compound  space group  system  theory  proportion of tellurium p states at the top of the valence band of a free-standing single layer [%]  As s-orbital character of the CBM in the freestanding monolayer [%]  As p contribution to the monolayer conduction band minimum [%]  In s-orbital character of the CBM in the freestanding monolayer [%]  In p contribution to the monolayer conduction band minimum [%]  Te s-orbital character of the CBM in the freestanding monolayer [%]
AsInTe3  P21/m  orbitals: As In Te  r2SCAN+rVV10  87  0.00  29  21  8  6